Computed values

formula & space group & functional & remark & calculated Eg [eV] \\
\hline
orthorhombic CaEr2S4 & Pnma, #62 & r2SCAN meta-GGA & 4f levels left out & 1.92 \\